DFT results

[r2SCAN meta-GGA] RuSiP3O11 (space group R-3c): valence-band separation E_v1 − E_v2 within the VBM spin channel = 0.02 eV
[r²SCAN+U+rVV10] ordered Cs0.5Li0.5FeI4 (space group P-3): average volume per atom = 38.7 Å³ per atom